Formula; Symmetry; System; Method; Result
Ge-I; -; complex of a substitutional Bi impurity and a substitutional C impurity, at the experimental lattice parameters, charge state -1; DFT-r2SCAN; "Bader charge on a single Ge atom at 2.5 Å from the defect centre 0.39 e; average Bader charge of 2 Ge atoms 2.6 Å from the defect center 0.41 e; Bader charge on a single Ge atom at 3.5 Å from the defect centre -0.07 e; average Bader charge of 2 Ge atoms 3.6 Å from the defect center -0.08 e; average Bader charge of 5 Ge atoms 3.9 Å from the defect center -0.02 e; Bader charge on a single Ge atom at 4.6 Å from the defect centre -0.01 e"
monoclinic ZrO2; P21/c; Ge on Zr's site next to Nb on Zr's site, charge +1, atom: Ge with 6 O at 1.86 to 2.15 Å, part of the defect; DFT-r2SCAN; ground-state Bader charge of Ge 2.48 e